ReMoO6 [Imma], at 4.5 GPa by DFT-r2SCAN → lattice constant a 7.464 Å, lattice constant b 7.473 Å, lattice constant c 7.632 Å, density 5.900 g/cm³, mean distance to the nearest neighbour 1.819 Å
orthorhombic LaMoP$_3$ [Ama2] by DFT-PBE (remark: doubtful: it relaxed to a cell whose proportions differ from the given one's by over 8%) → formation energy -0.4 eV/atom